First-principles data

## As1 Cu1 O1 Th1 (space group P4/nmm, #129)
r2SCAN meta-GGA results
average Bader charge of Th: 2.41 e
average Bader charge of Cu: 0.14 e
average Bader charge of As: -1.17 e
average Bader charge of O: -1.38 e

## Cu2 La4 Pd5 (space group P2/m, #10)
r2SCAN meta-GGA results
imaginary part of the interband dielectric function at 0.5 eV: 61
imaginary part of the interband dielectric function at 0.75 eV: 40
imaginary part of the interband dielectric function at 1 eV: 28
imaginary part of the interband dielectric function at 1.25 eV: 20
imaginary part of the interband dielectric function at 1.5 eV: 16
imaginary part of the interband dielectric function at 2 eV: 14

## F4 K1 Pr1 (space group Pnma, #62)
r2SCAN meta-GGA results
bulk modulus B: 63 GPa

## Ca1 Rh2 Sn2 (space group P4/nmm, #129)
HSE06 hybrid DFT results
calculated bandgap energy: 0.00 eV

## Ga1 S3 Sn1 (space group P21, #4)
r²SCAN+rVV10 results
lightness (L*): 61
CIE a*: -4
yellowness (b*): -1
chroma C*: 4

## C11H12ClN3O (space group P-1, #2)
r²SCAN+rVV10 results
distance between the nearest hydrogen and oxygen atoms: 0.98 Å
distance between the nearest hydrogen and nitrogen atoms: 1.04 Å
distance between the nearest carbon and hydrogen atoms: 1.08 Å
distance between the nearest carbon and nitrogen atoms: 1.31 Å
minimum C–C interatomic distance: 1.37 Å
distance between the nearest hydrogen and chlorine atoms: 2.03 Å

## Zr6NiSi2 (space group P-62m)
r2SCAN meta-GGA results
average volume per atom: 19.3 Å^3/atom

## Ca1 Cu4 Pd1 (space group P-6m2, #187)
r2SCAN meta-GGA results
Re ε_r at 633 nm wavelength: -8.4
imaginary part of the dielectric function at 633 nm: 11

## UNi2 (space group P63/mmc)
r2SCAN meta-GGA results
absorption cross section per particle volume (C_abs/V) for a small sphere immersed in water, 400 to 700 nm: 9.4 μm²/μm³
absorption cross section per particle volume (C_abs/V) for a small sphere immersed in water, 700 to 1350 nm: 2.9 μm²/μm³

## Cu1 La2 Pt3 Zn4 (space group P-4m2, #115)
r2SCAN meta-GGA results
intraband plasma frequency: 4.44 eV
rms Fermi velocity ⟨v_F²⟩^(1/2): 5.38 ×10⁵ m/s
product of electrical resistivity ρ and carrier mean free path λ: 13.9 ×10⁻¹⁶ Ω m²
plasma frequency along the direction where it is lowest: 3.67 eV
plasma frequency along the direction where it is highest: 4.77 eV
electrical resistivity times electron mean free path (ρ·λ) for transport along the best axis: 11.6 ×10⁻¹⁶ Ω m²

## Er1 In3 Sc2 Se6 (space group C2/m, #12)
r²SCAN+rVV10 results
effective mass of holes along c*: 0.11 m_e
m_h* along a: 0.41 m_e
m*_h,b: 0.42 m_e

## Rb2Co2PtS4 (space group Fmmm)
r2SCAN meta-GGA results
average volume of rubidium atoms by Bader partitioning: 27.4 Å^3
average volume of cobalt atoms by Bader partitioning: 13.5 Å^3
average volume of platinum atoms by Bader partitioning: 22.2 Å^3
average volume of sulfur atoms by Bader partitioning: 26.5 Å^3

## PdPaI6 (space group C2/m)
r²SCAN+rVV10 results
4d orbital population per Pd atom (occupied states): 9.2
occupied Pd 4d band centre relative to the VBM: -1.88 eV
6d orbital population per Pa atom (occupied states): 2.8
5f orbital population per Pa atom (occupied states): 1.7
occupied Pa 5f band centre relative to the VBM: -1.66 eV
5p orbital population per I atom (occupied states): 5.1

## S2 Se2 Ta1 Tl3 (space group Fmm2, #42)
r²SCAN+rVV10 results
VB1–VB2 splitting: 0.39 eV

## H1 In1 S1 Se1 (space group Cmc21, #36)
r²SCAN+rVV10 results
V_zz at the In nucleus: 6.85 ×10²¹ V/m²
(V_xx − V_yy)/V_zz at the In site: 0.08
unsigned quadrupole coupling constant (QCC) of In: 128 MHz
highest-frequency In NQR line: 21.3 MHz
V_zz at the H nucleus: 1.90 ×10²¹ V/m²
(V_xx − V_yy)/V_zz at the H site: 0.03

## B1 La1 Ni2 (space group P6222, #180)
r2SCAN meta-GGA results
lightness (L*): 81
CIE a*: 0.00
yellowness (b*): 1
chroma C*: 1

## C5H4MgN2O5 (space group P21)
r²SCAN+rVV10 results
elastic stiffness constant C11: 111 GPa
elastic stiffness constant C12: 32.2 GPa
elastic stiffness constant C13: 23.1 GPa
elastic stiffness constant C22: 48.7 GPa
elastic stiffness constant C23: 33.4 GPa
elastic stiffness constant C33: 39.8 GPa

## Li2 Mg1 O4 Pu1 (space group I-4m2, #119)
r²SCAN+U results
magnetic moment per atom: 0.00 μ_B/atom

## Hf1 Ni1 P1 Zr1 (space group P21/m, #11)
r2SCAN meta-GGA results
imaginary part of the interband dielectric function at 0.5 eV: 63
imaginary part of the interband dielectric function at 0.75 eV: 48
imaginary part of the interband dielectric function at 1 eV: 27
imaginary part of the interband dielectric function at 1.25 eV: 20
imaginary part of the interband dielectric function at 1.5 eV: 17
imaginary part of the interband dielectric function at 2 eV: 14

## Nb1 O4 V1 (space group P2/c, #13)
r²SCAN+U results
unsigned quadrupole coupling constant (QCC) of V: 9.95 MHz
highest-frequency V NQR line: 2.13 MHz

## Mn2 Na1 O8 Rb3 (space group P-3m1, #164)
r²SCAN+U results
V_zz at the Na nucleus: -0.33 ×10²¹ V/m²
(V_xx − V_yy)/V_zz at the Na site: 0.20
unsigned quadrupole coupling constant (QCC) of Na: 0.825 MHz
highest-frequency Na NQR line: 0.415 MHz
V_zz at the Mn nucleus: 9.61 ×10²¹ V/m²
(V_xx − V_yy)/V_zz at the Mn site: 0.10

## ZrPd2Cu (space group Pmmn)
r2SCAN meta-GGA results
lightness (L*): 77
CIE a*: 1
yellowness (b*): 0.00
chroma C*: 1

## AuIn2Se (space group Cmc21)
r²SCAN+rVV10 results
lightness (L*): 76
CIE a*: -1
yellowness (b*): -2
chroma C*: 2

## Fe1 Ge1 Sc1 (space group P-62m, #189)
r2SCAN meta-GGA results
magnetic moment per atom: 0.00 μ_B/atom

## Am2 Ba1 O5 Zn1 (space group I4/mcm, #140)
r2SCAN meta-GGA results
distance between the nearest zinc and oxygen atoms: 1.95 Å
distance between the nearest americium and oxygen atoms: 2.28 Å
distance between the nearest barium and oxygen atoms: 2.90 Å

## As1 Ba2 Ga1 Ge1 (space group P21/m, #11)
r²SCAN+rVV10 results
imaginary part of the interband dielectric function at 3 eV: 9.5
imaginary part of the interband dielectric function at 5 eV: 6.5

## Cs3TlMn2Cl9 (space group P-3m1)
r²SCAN+U+rVV10 results
5p orbital population per Cs atom (occupied states): 6.0
occupied Cs 5p band center relative to the Fermi level: -7.06 eV
6s orbital population per Tl atom (occupied states): 1.5
occupied Tl 6s band center relative to the Fermi level: -4.08 eV
6p orbital population per Tl atom (occupied states): 1.1
3d orbital population per Mn atom (occupied states): 5.2

## C10H10Br2Cl4N2O2U (space group C2/m, #12)
r²SCAN+rVV10 results
distance between the nearest nitrogen and hydrogen atoms: 1.03 Å
distance between the nearest hydrogen and carbon atoms: 1.08 Å
minimum C–C interatomic distance: 1.38 Å
distance between the nearest uranium and oxygen atoms: 1.78 Å
distance between the nearest carbon and bromine atoms: 1.87 Å
distance between the nearest hydrogen and chlorine atoms: 2.39 Å

## Cu1 Ni1 Pd6 (space group P4/mmm, #123)
r2SCAN meta-GGA results
average volume of nickel atoms by Bader partitioning: 11.0 Å^3

## Co1 Pd2 (space group Immm, #71)
r2SCAN meta-GGA results
Co 3d projected DOS at the Fermi level (states/eV per Co atom): 0.87
Pd 4d projected DOS at the Fermi level (states/eV per Pd atom): 0.32

## Ba3 Br2 O8 Te3 (space group Pnma, #62)
r2SCAN meta-GGA results
average volume per atom: 21.7 Å^3/atom

## CrTeSe (space group P21/m)
r²SCAN+SOC results
magnetocrystalline anisotropy constant: 1.39 MJ/m³
anisotropy energy E_ani: 0.60 meV per magnetic atom
μ₀H_a: 8.3 T
κ (magnetic hardness): 3.14
BH_max limit: 35 kJ/m³
spin magnetization μ₀M: 0.42 T